Relaxed structures from a DFT study of interstitial O at the As core of the 90° Shockley partial in GaAs (F-43m)

They can include metastable forms and reference structures, such as a clean host or a free molecule. Learned potentials proposed many of the starting structures, and made any amorphous part.

The defect in the dipole's cell (As288Ga288O), relaxed in r2SCAN:
577
Lattice="19.6274 -19.6999 0.0151 21.968 19.6999 -0.0305 0 0 16.0337" pbc="T T T"
As 22.635 -13.54 0.005
Ga 18.026 -12.697 0.009
As 10.982 -10.254 0.02
As 17.982 -10.24 0.006
Ga 20.299 -9.43 0.004
As 20.324 -6.973 0.005
As 27.202 -6.994 0
Ga 22.639 -6.155 0.001
Ga 29.507 -6.206 0.019
Ga 8.596 -6.117 0.016
As 36.225 -3.785 -0.007
As 8.504 -3.661 0.016
As 22.749 -3.696 -0.002
As 29.56 -3.75 0.016
Ga 3.812 -2.866 0.013
Ga 18.185 -2.868 -0.001
As 18.526 -0.424 -0.001
Ga 1.113 0.416 0.02
As 21.131 2.871 -0.006
As 14.36 2.999 -0.01
Ga 30.465 3.646 -0.006
Ga 23.458 3.709 -0.011
Ga 16.64 3.752 -0.001
As 30.595 6.12 0.022
As 16.711 6.188 0.005
As 23.578 6.163 -0.004
Ga 19.003 6.994 -0.002
Ga 25.908 6.976 -0.002
Ga 32.95 6.957 -0.007
As 12.136 9.41 -0.012
As 19.023 9.441 0.003
As 25.946 9.437 -0.003
Ga 14.43 10.209 0.027
Ga 21.319 10.267 -0.007
Ga 28.271 10.262 0.01
As 21.28 12.721 -0.01
As 28.246 12.725 -0.006
Ga 16.685 13.473 -0.006
Ga 23.583 13.544 -0.013
As 23.474 15.999 -0.022
Ga 18.85 16.801 -0.019
As 3.453 -0.416 0.076
Ga 7.912 0.395 0.057
As 14.402 12.649 0.072
Ga 31.864 -2.986 0.233
Ga 13.887 0.618 0.268
As 32.409 -0.592 0.754
Ga 11.644 0.607 1.302
As 34.711 -0.588 1.755
Ga 12.179 -6.051 1.942
As 12.24 -3.569 1.851
As 28.65 -0.567 1.945
Ga 24.306 0.421 1.932
O 32.999 2.502 1.913
As 10.974 2.929 1.895
Ga 8.71 7.008 1.944
As 17.016 -16.808 2.007
Ga 19.314 -15.984 2.014
As 19.186 -13.532 2.011
As 26.054 -13.508 1.987
Ga 14.5 -12.724 2.013
Ga 21.489 -12.717 2.008
As 21.442 -10.264 2.006
As 28.31 -10.261 1.989
As 14.482 -10.249 2.007
Ga 30.619 -9.51 2.002
Ga 9.818 -9.39 2.028
Ga 16.815 -9.424 2.013
Ga 23.742 -9.445 2.006
As 30.606 -7.082 2.01
As 16.843 -6.959 2.018
As 23.755 -6.996 2.005
As 9.829 -6.899 2.015
Ga 26.056 -6.203 2.001
Ga 19.179 -6.15 2.011
As 26.12 -3.755 1.997
As 5.026 -3.67 2.026
As 19.3 -3.691 2.016
Ga 28.415 -3.006 2.011
Ga 35.102 -3.008 2.01
Ga 21.634 -2.86 2.002
Ga 14.682 -2.809 1.978
As 21.956 -0.411 1.984
Ga 17.496 0.412 2.031
Ga 39.283 0.437 1.971
As 4.25 2.87 1.998
As 17.713 2.869 2.004
As 24.614 2.869 1.987
Ga 34.446 3.64 1.968
Ga 20.013 3.7 2.003
Ga 26.977 3.671 1.996
Ga 6.503 3.751 1.959
Ga 13.214 3.819 1.968
As 27.082 6.138 1.999
As 34.132 6.099 1.99
As 13.273 6.237 2.001
As 20.126 6.156 2.003
Ga 29.431 6.942 2.041
Ga 15.576 6.986 2.01
Ga 22.433 6.989 2.002
As 15.582 9.422 2.026
As 22.471 9.446 2.001
As 29.462 9.43 2.014
Ga 17.87 10.244 2.008
Ga 24.785 10.272 2
As 17.831 12.692 2.007
As 24.761 12.732 1.995
Ga 20.116 13.527 1.997
Ga 27.079 13.57 2.001
As 20.005 15.979 1.985
Ga 22.286 16.817 1.98
As 21.965 19.274 1.984
Ga 32.889 -6.294 2.117
Ga 7.347 -2.793 2.063
As 15.208 -0.4 2.059
Ga 4.654 0.421 2.064
As 31.258 2.646 2.114
As 32.852 -3.861 2.246
As 7.036 -0.34 2.202
Ga 30.847 0.263 2.446
As 11.755 -0.363 3.631
Ga 11.191 -2.751 3.912
As 38.083 -0.423 3.914
Ga 27.603 0.384 3.923
Ga 35.705 0.441 3.875
Ga 9.864 3.799 3.924
As 9.852 6.231 3.941
As 20.46 -16.824 4.019
Ga 22.748 -15.997 4.021
As 15.703 -13.533 4.014
As 22.629 -13.546 4.014
Ga 18.021 -12.709 4.013
Ga 24.919 -12.726 4.007
As 10.985 -10.263 4.024
As 17.982 -10.252 4.012
As 24.869 -10.281 4.008
Ga 27.163 -9.486 3.999
Ga 13.311 -9.386 4.003
Ga 20.299 -9.439 4.011
As 27.154 -7.054 4.006
As 20.326 -6.983 4.01
As 13.325 -6.898 3.982
Ga 29.464 -6.345 4.016
Ga 22.637 -6.158 4.008
Ga 15.681 -6.108 4.02
Ga 8.674 -6.002 4.026
As 29.447 -3.933 4.006
As 36.236 -3.759 4.028
As 22.745 -3.703 4.005
As 15.775 -3.642 4.03
As 8.7 -3.495 4.03
Ga 3.786 -2.878 4.018
Ga 25.056 -2.887 4.003
Ga 18.156 -2.848 4.018
As 3.449 -0.424 4.017
As 25.308 -0.431 3.981
Ga 1.134 0.421 3.995
Ga 14.052 0.395 4.046
Ga 20.862 0.421 4.024
As 28.105 2.815 4.028
As 14.286 2.869 3.955
As 21.145 2.872 4.004
As 35.524 2.886 4.025
As 7.581 2.996 3.988
Ga 16.579 3.685 4.001
Ga 23.473 3.704 3.998
Ga 37.833 3.712 4.003
As 16.681 6.14 4.012
As 23.593 6.165 4.001
Ga 32.957 6.944 4.01
Ga 12.14 7.016 4.003
Ga 18.979 6.964 4.006
Ga 25.923 6.989 4.002
As 12.131 9.443 4.01
As 19.01 9.416 4.007
As 25.969 9.458 4
Ga 14.439 10.198 4.038
Ga 21.307 10.253 4.005
Ga 28.3 10.302 4.009
As 21.271 12.708 4
As 28.306 12.786 3.999
Ga 16.686 13.49 4.018
Ga 23.572 13.533 3.996
As 23.456 15.986 3.987
Ga 18.852 16.825 3.981
As 18.516 -0.406 4.076
As 30.602 6.104 4.075
As 14.422 12.627 4.079
Ga 30.515 3.625 4.218
Ga 31.656 -3.054 4.252
Ga 8.074 0.606 4.288
As 31.116 -0.659 4.778
Ga 10.311 0.597 5.327
As 28.823 -0.641 5.774
As 34.774 -0.471 5.915
Ga 39.261 0.42 5.929
As 10.946 2.92 5.904
As 17.01 -16.822 6.035
Ga 19.311 -15.993 6.03
As 19.176 -13.538 6.022
As 26.052 -13.507 6.025
Ga 14.527 -12.697 6.015
Ga 21.483 -12.723 6.02
As 21.437 -10.268 6.018
As 28.312 -10.264 6.003
As 14.491 -10.231 6.005
Ga 30.613 -9.488 6.032
Ga 9.82 -9.393 6.028
Ga 16.823 -9.421 6.014
Ga 23.738 -9.448 6.01
As 30.604 -7.059 6.042
As 16.855 -6.963 6.01
As 23.752 -6.999 6.014
As 9.829 -6.902 6.027
Ga 19.187 -6.152 6.014
Ga 26.056 -6.213 6.012
Ga 12.176 -6.052 6.006
As 26.113 -3.767 6.013
As 5 -3.7 6.014
As 19.309 -3.697 6.01
As 12.228 -3.566 6.004
Ga 28.41 -3.046 5.992
Ga 21.642 -2.867 6.013
Ga 35.074 -2.938 6.013
Ga 7.307 -2.813 6.013
As 21.97 -0.419 6.022
Ga 24.283 0.435 6.008
As 4.246 2.875 6.014
As 17.691 2.866 6.012
As 24.6 2.88 6.013
Ga 13.234 3.712 5.968
Ga 20.006 3.689 6.006
Ga 26.95 3.697 6.01
Ga 34.27 3.703 6.025
Ga 6.509 3.753 6.019
As 20.121 6.149 6.009
As 13.26 6.162 5.99
As 27.078 6.158 6.012
As 34.17 6.161 6.013
Ga 8.716 6.998 5.963
Ga 15.555 6.961 6.017
Ga 22.431 6.978 6.005
As 15.574 9.404 6.039
As 22.467 9.436 6.006
As 29.457 9.454 6.023
Ga 17.867 10.226 6.011
Ga 24.782 10.258 6.004
As 17.837 12.672 6.01
As 24.75 12.716 5.999
Ga 20.115 13.532 6.002
Ga 27.066 13.546 5.996
As 20.005 15.99 5.989
Ga 22.289 16.826 5.99
As 21.983 19.285 5.966
Ga 32.899 -6.293 6.096
Ga 14.638 -2.781 6.056
As 6.753 -0.404 6.094
Ga 4.474 0.412 6.055
Ga 17.318 0.421 6.072
Ga 29.422 6.98 6.05
As 32.865 -3.86 6.177
As 14.927 -0.331 6.197
As 31.934 2.83 6.156
Ga 32.543 0.439 6.441
As 10.201 -0.39 7.635
Ga 10.815 -2.776 7.912
As 25.496 -0.424 7.941
Ga 27.888 0.414 7.903
Ga 35.925 0.391 7.878
Ga 9.881 3.768 7.924
As 20.456 -16.826 8.034
Ga 22.744 -15.997 8.03
As 15.691 -13.53 8.026
As 22.635 -13.54 8.024
Ga 18.014 -12.709 8.027
Ga 24.916 -12.681 8.017
As 10.984 -10.25 8.037
As 17.975 -10.249 8.024
As 24.884 -10.238 8.017
Ga 13.319 -9.414 8.013
Ga 20.295 -9.435 8.022
Ga 27.187 -9.441 8.006
As 20.324 -6.976 8.023
As 27.202 -6.993 8.017
As 13.355 -6.942 7.99
Ga 22.641 -6.154 8.02
Ga 29.505 -6.206 8.038
Ga 8.596 -6.116 8.033
Ga 15.704 -6.139 8.017
As 36.222 -3.788 8.004
As 8.504 -3.661 8.033
As 15.828 -3.684 8.012
As 22.758 -3.694 8.019
As 29.559 -3.748 8.033
Ga 3.811 -2.866 8.031
Ga 18.185 -2.868 8.019
Ga 25.076 -2.867 8.013
As 18.525 -0.424 8.018
As 38.223 -0.433 7.963
Ga 1.111 0.414 8.04
Ga 20.842 0.423 8.005
As 35.455 2.83 8.017
As 7.641 2.876 7.997
As 21.132 2.872 8.015
As 28.185 2.854 7.977
As 14.358 3 8.006
Ga 23.46 3.71 8.015
Ga 37.772 3.713 8.002
Ga 16.637 3.754 8.015
As 30.606 6.108 8.046
As 9.847 6.202 7.961
As 16.71 6.189 8.022
As 23.58 6.164 8.014
Ga 12.143 6.977 7.993
Ga 19.001 6.996 8.014
Ga 25.911 6.977 8.017
Ga 32.945 6.962 8.016
As 12.137 9.408 8.005
As 19.021 9.442 8.019
As 25.947 9.437 8.014
Ga 14.431 10.206 8.045
Ga 21.318 10.268 8.01
Ga 28.272 10.263 8.027
As 21.279 12.723 8.007
As 28.246 12.726 8.01
Ga 16.685 13.469 8.008
Ga 23.582 13.545 8.004
As 23.473 15.999 7.996
Ga 18.846 16.802 7.996
As 3.452 -0.417 8.095
Ga 7.913 0.395 8.074
Ga 30.592 3.623 8.104
As 14.403 12.645 8.089
Ga 31.868 -3.015 8.235
Ga 13.886 0.618 8.284
As 32.423 -0.623 8.734
Ga 11.643 0.607 9.319
As 34.716 -0.61 9.758
As 12.239 -3.569 9.868
Ga 24.318 0.426 9.95
As 10.974 2.929 9.912
As 16.993 -16.815 10.026
Ga 19.301 -15.985 10.031
As 19.181 -13.533 10.028
As 26.056 -13.508 10.004
Ga 14.481 -12.743 10.031
Ga 21.488 -12.716 10.025
As 14.471 -10.261 10.025
As 21.445 -10.26 10.023
As 28.311 -10.26 10.006
Ga 30.619 -9.51 10.019
Ga 9.819 -9.387 10.045
Ga 16.807 -9.432 10.03
Ga 23.747 -9.435 10.023
As 30.607 -7.082 10.027
As 16.841 -6.964 10.035
As 23.77 -6.982 10.022
As 9.829 -6.897 10.032
Ga 19.177 -6.152 10.028
Ga 26.074 -6.177 10.018
Ga 12.179 -6.05 9.959
As 5.026 -3.669 10.042
As 19.302 -3.692 10.034
As 26.163 -3.72 10.016
Ga 35.101 -3.029 10.025
Ga 21.637 -2.858 10.019
Ga 28.467 -2.935 10.033
Ga 14.681 -2.809 9.995
As 28.786 -0.477 9.969
As 21.964 -0.41 10.001
Ga 17.492 0.413 10.047
Ga 39.269 0.431 9.988
As 4.261 2.87 10.013
As 17.708 2.87 10.019
As 24.633 2.873 10.002
Ga 34.165 3.577 10.022
Ga 20.006 3.703 10.017
Ga 27.01 3.669 10.01
Ga 6.51 3.752 9.975
Ga 13.214 3.819 9.985
As 27.089 6.139 10.015
As 34.108 6.077 10.01
As 13.274 6.237 10.018
As 20.125 6.158 10.018
Ga 8.712 7.008 9.961
Ga 15.575 6.987 10.028
Ga 22.432 6.992 10.017
As 15.581 9.423 10.045
As 22.47 9.449 10.017
As 29.464 9.433 10.03
Ga 17.869 10.246 10.025
Ga 24.785 10.274 10.016
As 17.828 12.694 10.025
As 24.76 12.733 10.011
Ga 20.114 13.527 10.013
Ga 27.078 13.571 10.017
As 20.001 15.98 10.001
Ga 22.282 16.817 9.997
As 21.956 19.274 10.002
Ga 32.89 -6.299 10.135
Ga 7.347 -2.793 10.08
As 15.206 -0.4 10.075
Ga 4.656 0.42 10.081
Ga 29.437 6.946 10.056
As 7.037 -0.341 10.219
As 31.712 2.773 10.158
As 32.849 -3.867 10.262
Ga 31.031 0.397 10.472
As 11.755 -0.363 11.648
Ga 11.191 -2.751 11.929
As 38.072 -0.426 11.934
Ga 27.638 0.406 11.921
Ga 35.686 0.417 11.904
Ga 9.866 3.799 11.941
As 20.47 -16.824 12.021
Ga 22.757 -15.994 12.03
As 15.688 -13.541 12.03
As 22.632 -13.544 12.029
Ga 18.012 -12.718 12.03
Ga 24.921 -12.723 12.023
As 10.985 -10.26 12.042
As 17.977 -10.259 12.029
As 24.872 -10.276 12.024
Ga 27.166 -9.48 12.014
Ga 13.309 -9.386 12.02
Ga 20.297 -9.441 12.027
As 20.328 -6.984 12.026
As 27.16 -7.046 12.023
As 13.324 -6.898 11.998
Ga 29.469 -6.335 12.03
Ga 22.641 -6.155 12.024
Ga 15.68 -6.108 12.036
Ga 8.674 -6.001 12.043
As 29.459 -3.918 12.022
As 22.756 -3.699 12.019
As 15.774 -3.642 12.045
As 8.7 -3.495 12.047
Ga 3.786 -2.878 12.035
Ga 25.07 -2.878 12.015
Ga 18.154 -2.848 12.032
As 3.448 -0.424 12.032
As 25.34 -0.424 11.989
Ga 1.132 0.419 12.01
Ga 20.858 0.422 12.035
As 28.147 2.829 12.04
As 14.285 2.869 11.973
As 21.139 2.873 12.013
As 35.423 2.861 12.011
As 7.584 2.996 12.006
Ga 16.577 3.685 12.018
Ga 23.465 3.706 11.999
Ga 37.768 3.701 11.992
As 16.681 6.14 12.029
As 9.853 6.231 11.958
As 23.592 6.167 12.013
Ga 32.946 6.948 12.023
Ga 12.141 7.016 12.02
Ga 18.978 6.965 12.022
Ga 25.922 6.991 12.014
As 12.132 9.443 12.027
As 19.009 9.418 12.024
As 25.968 9.46 12.015
Ga 21.306 10.253 12.021
Ga 28.299 10.306 12.022
As 21.27 12.709 12.017
As 28.306 12.788 12.014
Ga 16.685 13.489 12.038
Ga 23.572 13.533 12.012
As 23.456 15.986 12.002
Ga 18.847 16.822 11.999
As 36.229 -3.76 12.053
As 18.513 -0.405 12.09
Ga 14.051 0.395 12.063
As 30.6 6.101 12.089
Ga 14.439 10.199 12.057
As 14.419 12.63 12.101
Ga 30.579 3.615 12.158
Ga 31.666 -3.037 12.269
Ga 8.075 0.606 12.305
As 31.15 -0.63 12.798
Ga 10.312 0.597 13.344
As 28.84 -0.628 13.779
Ga 39.258 0.418 13.947
As 10.946 2.92 13.923
As 17.022 -16.821 14.002
Ga 19.319 -15.991 14.019
As 19.179 -13.537 14.035
As 26.053 -13.506 14.041
Ga 14.527 -12.696 14.036
Ga 21.485 -12.721 14.034
As 21.44 -10.266 14.033
As 28.313 -10.262 14.018
As 14.491 -10.23 14.021
Ga 30.614 -9.486 14.047
Ga 9.819 -9.392 14.045
Ga 16.823 -9.421 14.031
Ga 23.74 -9.445 14.026
As 16.854 -6.963 14.025
As 23.756 -6.995 14.03
As 9.828 -6.902 14.044
Ga 19.187 -6.152 14.028
Ga 26.06 -6.207 14.028
Ga 12.175 -6.052 14.023
As 26.122 -3.76 14.028
As 5 -3.701 14.031
As 19.309 -3.697 14.023
As 12.227 -3.566 14.021
Ga 28.421 -3.033 14.008
Ga 21.641 -2.866 14.022
Ga 35.072 -2.934 14.042
Ga 7.307 -2.813 14.03
As 34.768 -0.468 13.959
As 21.969 -0.419 14.029
Ga 24.281 0.434 14.004
As 4.247 2.875 14.027
As 17.691 2.865 14.027
As 24.585 2.881 14.011
Ga 13.234 3.712 13.987
Ga 20.006 3.69 14.018
Ga 26.927 3.699 13.989
Ga 6.51 3.753 14.034
As 20.121 6.149 14.025
As 13.26 6.162 14.008
As 27.072 6.16 14.025
As 34.169 6.16 14.024
Ga 8.716 6.999 13.979
Ga 15.555 6.961 14.035
Ga 22.431 6.978 14.019
As 22.468 9.436 14.022
As 29.454 9.458 14.035
Ga 17.867 10.226 14.029
Ga 24.783 10.258 14.02
As 17.836 12.673 14.029
As 24.751 12.716 14.015
Ga 20.115 13.532 14.019
Ga 27.066 13.546 14.013
As 20.005 15.989 14.006
Ga 22.289 16.825 14.006
As 21.981 19.284 13.981
As 30.605 -7.056 14.056
Ga 32.896 -6.28 14.116
Ga 14.637 -2.781 14.072
As 6.754 -0.404 14.11
Ga 4.475 0.412 14.07
Ga 17.318 0.42 14.087
Ga 34.264 3.702 14.064
Ga 29.416 6.985 14.057
As 15.575 9.404 14.057
As 32.858 -3.844 14.205
As 14.927 -0.331 14.213
As 31.923 2.836 14.186
Ga 32.539 0.451 14.501
As 10.201 -0.39 15.653
Ga 10.815 -2.776 15.929
As 25.47 -0.429 15.948
Ga 27.856 0.4 15.901
Ga 35.937 0.405 15.908
Ga 9.879 3.768 15.941
As 20.451 -16.824 16.039
Ga 22.74 -15.998 16.041
As 15.711 -13.517 16.04
Ga 24.916 -12.682 16.032
As 24.884 -10.238 16.032
Ga 13.318 -9.415 16.03
Ga 27.188 -9.441 16.022
As 13.355 -6.943 16.006
Ga 15.704 -6.139 16.032
As 15.828 -3.684 16.027
Ga 25.065 -2.873 16.022
As 38.229 -0.436 15.986
Ga 20.843 0.422 16.015
As 28.101 2.848 15.971
As 7.638 2.876 16.015
As 35.588 2.855 15.976
Ga 37.859 3.73 15.979
As 9.846 6.203 15.978
Ga 12.143 6.978 16.009
